Crystal	Symmetry	System	Theory	Remark	ω_max(Γ) [cm^-1]
Al₃Cr₈B	P422, tetragonal	-	r2SCAN	without LO-TO splitting	651
CsYSeTe	R3m	-	PET-OMat-S (machine-learned potential)	without LO-TO splitting	182
Zn₃Au	Pm3̄m, cubic	same cell size and shape as AuNi₃	HISS	without LO-TO splitting	263
CaAg2In	Fm-3m	at 4.5 GPa	LDA	without LO-TO splitting	232
RhMnCaP₂	I4̄m2, tetragonal	-	MACE-MPA-0 (machine-learned potential)	without LO-TO splitting	320
L12 Pt₃Ni	-	-	r2SCAN	without LO-TO splitting	201
ordered BBr₀.₅I₂.₅	Pm, monoclinic	at a pressure of 6 GPa	optB88-vdW	without LO-TO splitting	739
Pd2In3	P-3m1	-1.6% biaxial strain in the (0001) plane	PBEsol	doubtful: the k-mesh, or the interpolation on it, may be too coarse; without LO-TO splitting	190